Crystal & Space group & System & Theory & Result \\
\hline
Ag$_6$InF$_{12}$ & R$\bar{3}$, No. 148 & - & r2SCAN & theoretical density 5.83 g/cc; decomposition energy ΔE$_d$ (compound minus competing phases) 9 meV atom⁻¹; cohesive energy E$_c$ 3.16 eV/atom \\
TmAcO$_3$ & Pnma, No. 62 & - & r2SCAN & theoretical density 9.57 g/cc; decomposition energy ΔE$_d$ (compound minus competing phases) -34 meV atom⁻¹ \\
Mn3Al5 & P4/mmm & no spin & r2SCAN & theoretical density 4.89 g/cc; cohesive energy E$_c$ 3.46 eV/atom; electronic density of states at the Fermi level N(E$_F$) 1.63 per eV per atom \\
LaCoSb$_2$ & P4/nmm, No. 129 & - & r2SCAN & theoretical density 7.39 g/cc; decomposition energy ΔE$_d$ (compound minus competing phases) 85 meV atom⁻¹; cohesive energy E$_c$ 4.17 eV/atom; electronic density of states at the Fermi level N(E$_F$) 0.42 per eV per atom \\